Simulation summary

Calculations on InSn2 in I4/mmm with WC (remark: doubtful) yield an average band velocity magnitude at EF of 10.75 10⁵ m/s.
With MACE-MPA-0 (machine-learned potential), we obtain for Sn3Ru2Ti3 in #189 a Hill shear modulus of 51.73 GPa, a VRH-averaged elastic modulus E of 136.5 GPa, an elastic constant C11 of 214.2 GPa, an elastic constant C12 of 129.0 GPa, an elastic constant C13 of 63.63 GPa and an elastic constant C33 of 203.1 GPa.
With r2SCAN, we obtain for the (11-20) ThBaSb2 surface in #166 (4.6 Å slab) a computed energy band gap of 1.37 eV.
With HSE06, we obtain for ordered Ga0.8Al0.2As0.8Sb0.2 in #160 a computed maximum bandgap in the neighbourhood of the Fermi energy of 0.529 eV and a computed occupied-unoccupied gap of 0.529 eV.
Calculations on substitutional vanadium on the yttrium site in YB4 in #127 (on 1 of 8 sublattice sites) with PBEsol (remark: doubtful: the result may have an error that comes from the set-up or the analysis) yield an average bond length at the dopant site (18 nearest neighbors) of 2.811 Å.
Calculations on the (110) NiIrTiSc surface in #216 (4.4 Å slab) with r²SCAN+rVV10 yield an E_surf of 1.75 J m-2.
Calculations on the (010) surface of Nb2Co3Ag in Ama2 (4.1 Å film) with r2SCAN yield an E_surf of 1.81 J m-2.
With PBEsol, we obtain for the point defect Sb_Te (site 1 of 2) in Pt3SSe3Te2 in #1 (on 1 of 8 sublattice sites) an electronic DOS in a window of about ±0.4 eV centered on the Fermi energy of 0.310 states/eV per atom.
Calculations on V3Ru4Zn in R-3m with r2SCAN yield an electronic DOS in a window of about ±0.2 eV centered on the Fermi energy of 0.656 states/eV per atom.
With HSE06, we obtain for AlGaMgS3Se in #8 a computed energy band gap of 3.33 eV.
Calculations on the (100) surface of AgAlO2 in Pna21 (5.3 Å film) with PBEsol yield an E_vac − E_VBM of 5.61 eV.
With HSE06, we obtain for the (11-20) Bi2YLa surface in #166 (11.3 Å slab) a WF of 3.71 eV.
With LDA, we obtain for the (100) Ga4Zn2Ag5 surface in #12 (9.2 Å slab) (remark: doubtful: it includes the strain energy of another functional's geometry) an E_surf of 1.40 J m-2.
With LDA, we obtain for the (110) Ir3Ru surface in #123 (5.7 Å slab) a WF of 5.14 eV.
With r2SCAN, we obtain for Ga substituting for Zn in ZnNi2Se4 in I41/amd (1 in 4) a cell parameter a of 7.228 Å, a lattice parameter c of 10.24 Å, an average bond length at the dopant site (4 nearest neighbors) of 2.446 Å and a relative change in mean atomic volume of 0.540 %.
With PET-OMat-S (machine-learned potential), we obtain for Fe substituting for Co in YTi2Co2 in I4/mmm (1 in 10) a substitutional energy of 0.45 eV.